Simulation summary

DFT (r2SCAN) gives an O atom (bonded to 2 In, 1 Ga and 1 Zn; 3.83 Å from the defect) at interstitial H (charge -1; as a hydroxyl; nearest metals Zn at 2.5 Å, Zn at 2.6 Å, Ga at 2.7 Å, Zn at 2.8 Å and Ga at 3.2 Å) in a-InGaZnO4 (cooling rate 3 K/ps) (remark: not checked against measurements; a learned potential made the glass; metals trap two of the electrons, and in HSE06 such forms are almost never as stable as charge +1; includes a lasting rearrangement of the glass; without the cell's charged background, about 0.2 eV higher per unit of positive charge; with the core hole its sign may differ) an initial-state O 1s binding-energy shift (relative to its element's mean in the defect-free film) of -0.18 eV and an initial-state O 1s binding-energy shift (relative to the same atom without the defect) of -0.15 eV.